DFT (PBEsol) gives YNiAl2 [Cmcm] (r2SCAN structure, axes a < c < b) a (ρ₀λ)_a, constant mean free path of 12.2 ×10⁻¹⁶ Ω m², a ρλ along the b axis at constant λ of 19.3 ×10⁻¹⁶ Ω m², a product of bulk resistivity and electron mean free path for current along c, with constant mean free path of 26.1 ×10⁻¹⁶ Ω m² and a resistivity times electron mean free path (same λ for all states, from the directional mean of the conductivity) of 17.4 ×10⁻¹⁶ Ω m².
r2SCAN meta-GGA predicts that D011 Al3Ni (remark: not checked against measurements) has a (ρ₀λ)_a, constant mean free path of 18.2 ×10⁻¹⁶ Ω m², a ρλ along the b axis at constant λ of 12.5 ×10⁻¹⁶ Ω m², a product of bulk resistivity and electron mean free path for current along c, with constant mean free path of 16.1 ×10⁻¹⁶ Ω m² and an orientation-averaged ρ₀λ figure of merit in the constant-mean-free-path approximation of 15.2 ×10⁻¹⁶ Ω m².
LAK gives B20 CoSi [P2_13, no. 198] (relaxed using the r2SCAN functional) a ρ₀ × λ, isotropic constant electron mean free path of 130 ×10⁻¹⁶ Ω m².
TASK gives YCu2Si2 [I4/mmm, no. 139] (remark: not checked against measurements) a (ρ₀λ)_a, constant mean free path of 17.6 ×10⁻¹⁶ Ω m², a product of bulk resistivity and electron mean free path for current along c, with constant mean free path of 15.0 ×10⁻¹⁶ Ω m² and an orientation-averaged ρ₀λ figure of merit in the constant-mean-free-path approximation of 16.6 ×10⁻¹⁶ Ω m².
r2SCAN meta-GGA gives ReCoB [Pnma, no. 62] (r²SCAN geometry, b < a < c setting) a (ρ₀λ)_a, constant mean free path of 23.5 ×10⁻¹⁶ Ω m², a ρλ along the b axis at constant λ of 8.40 ×10⁻¹⁶ Ω m², a product of bulk resistivity and electron mean free path for current along c, with constant mean free path of 16.6 ×10⁻¹⁶ Ω m² and a resistivity times electron mean free path (same λ for all states, from the directional mean of the conductivity) of 13.5 ×10⁻¹⁶ Ω m².
HSE06 hybrid DFT gives Au2TiAl [Fm-3m] (r2SCAN structure) (remark: the lattice has imaginary phonons at 295 K in one or more functionals) a ρ₀ × λ, isotropic constant electron mean free path of 13.5 ×10⁻¹⁶ Ω m².
DFT (PBEsol) predicts that NbNiB [Cmcm] (r2SCAN structure, axes c < a < b) has a (ρ₀λ)_a, constant mean free path of 11.6 ×10⁻¹⁶ Ω m², a ρλ along the b axis at constant λ of 28.6 ×10⁻¹⁶ Ω m², a product of bulk resistivity and electron mean free path for current along c, with constant mean free path of 14.0 ×10⁻¹⁶ Ω m² and a resistivity times electron mean free path (same λ for all states, from the directional mean of the conductivity) of 15.5 ×10⁻¹⁶ Ω m².
r2SCAN meta-GGA gives LaNi2Si [R-3m, no. 166] (remark: not checked against measurements) a (ρ₀λ)_a, constant mean free path of 9.23 ×10⁻¹⁶ Ω m², a product of bulk resistivity and electron mean free path for current along c, with constant mean free path of 26.1 ×10⁻¹⁶ Ω m² and an orientation-averaged ρ₀λ figure of merit in the constant-mean-free-path approximation of 11.8 ×10⁻¹⁶ Ω m².
RPBE predicts that ZrNiGa [P-62m, no. 189] (remark: not checked against measurements; the phonons aren't converged; the lattice has imaginary phonons at 295 K in one or more functionals) has a (ρ₀λ)_a, constant mean free path of 187 ×10⁻¹⁶ Ω m², a product of bulk resistivity and electron mean free path for current along c, with constant mean free path of 9.45 ×10⁻¹⁶ Ω m² and an orientation-averaged ρ₀λ figure of merit in the constant-mean-free-path approximation of 25.7 ×10⁻¹⁶ Ω m².
r²SCAN (VASP) predicts that half-Heusler MgNiBi [F-43m] (remark: not checked against measurements) has a ρ₀ × λ, isotropic constant electron mean free path of 11.2 ×10⁻¹⁶ Ω m².
r²SCAN+SOC gives Ni5Ge3 [C2/c, no. 15] (crystal structure from r²SCAN, lattice constants ordered c < b < a) a resistivity times electron mean free path (same λ for all states, from the directional mean of the conductivity) of 14.1 ×10⁻¹⁶ Ω m².
DFT (PBEsol) predicts that Pd3As [I-4, no. 82] (relaxed using the r2SCAN functional) has a (ρ₀λ)_a, constant mean free path of 34.1 ×10⁻¹⁶ Ω m², a product of bulk resistivity and electron mean free path for current along c, with constant mean free path of 15.9 ×10⁻¹⁶ Ω m² and a resistivity times electron mean free path (same λ for all states, from the directional mean of the conductivity) of 24.7 ×10⁻¹⁶ Ω m².